Calculated properties

CHCHO/Ru(101̄5)
functional: r²SCAN+rVV10//rev-vdW-DF2
remark: the same calculation in rev-vdW-DF2 missed its lab check
E_f [CH₄(g)/H₂O(g)/H₂(g) reference]: 1.60 eV